Simulation summary

Task: estimate the r2SCAN result for NaTl-type LiAl.
Answer: bulk modulus B 49 GPa

Q: What does PBE+D3 give for LiBiO3 [R-3c]?
A: The bulk modulus B is 100 GPa.

Q: What does LDA give for matlockite PbFCl?
A: The bulk modulus B is 68 GPa.

Task: estimate the Stillinger-Weber (force field) result for Hg2Zn2S3Se [P3m1].
Answer: bulk modulus B 78 GPa